Simulation summary

With PET-OMat-S (machine-learned potential), we obtain for CsI₅Mg₂ in C2, No. 5 (remark: without LO-TO splitting) a highest Γ-point phonon frequency of 287 cm^-1. With MACE-MPA-0 (machine-learned potential), we obtain for Cr₇LaO₁₂ in Im3̄, No. 204 (remark: without LO-TO splitting) a highest Γ-point phonon frequency of 523 cm^-1. Calculations on Ta2Ag9Ni in P4/mmm with EAM (force field) (remark: without LO-TO splitting) yield a highest Γ-point phonon frequency of 189 cm^-1. With PBEsol, we obtain for Al₈Pb in I4/mmm, No. 139 (remark: without LO-TO splitting) a highest Γ-point phonon frequency of 280 cm^-1. Calculations on Au₃Sc₄Zn in P4/mmm, No. 123 with PBEsol (remark: without LO-TO splitting) yield a highest Γ-point phonon frequency of 246 cm^-1. Calculations on Cs₂Li₂Se₄Zr in C222, No. 21 with SevenNet-0+D3(BJ) (machine-learned potential) (remark: without LO-TO splitting) yield a highest Γ-point phonon frequency of 393 cm^-1. With SevenNet-0 (machine-learned potential), we obtain for Cr7Ir in P4/mmm (remark: without LO-TO splitting) a highest Γ-point phonon frequency of 221 cm^-1. With LDA, we obtain for Co₄InPt₅ in P4/mmm, No. 123 (remark: without LO-TO splitting) a highest Γ-point phonon frequency of 265 cm^-1. Calculations on CaIn₄Pt₆Sr in P6/mmm, No. 191 with PET-MAD-S 1.6 (machine-learned potential) (remark: without LO-TO splitting) yield a highest Γ-point phonon frequency of 233 cm^-1. With PBEsol, we obtain for AlCo₃W₂ in P4/mmm, No. 123 (remark: without LO-TO splitting) a highest Γ-point phonon frequency of 371 cm^-1. Calculations on CH₄N₂O in P2₁2₁2, No. 18 (at 1 GPa) with PBEsol+D3(BJ) (remark: without LO-TO splitting) yield a highest Γ-point phonon frequency of 3443 cm^-1. With MACE-MPA-0 (machine-learned potential), we obtain for AuGaSc in P6̄m2, No. 187 (remark: without LO-TO splitting) a highest Γ-point phonon frequency of 205 cm^-1. With PBEsol, we obtain for BiI₆InK₂ in R3, No. 146 (remark: without LO-TO splitting) a highest Γ-point phonon frequency of 107 cm^-1. Calculations on AuHfPd in I4mm, No. 107 with PBEsol (remark: without LO-TO splitting) yield a highest Γ-point phonon frequency of 171 cm^-1. Calculations on F₂O₆P₂Ti in P3̄, No. 147 with SevenNet-0+D3(BJ) (machine-learned potential) (remark: without LO-TO splitting) yield a highest Γ-point phonon frequency of 1068 cm^-1. With PET-MAD-S 1.6 (machine-learned potential), we obtain for LaN₂Zr in R3̄m, No. 166 (remark: without LO-TO splitting) a highest Γ-point phonon frequency of 483 cm^-1.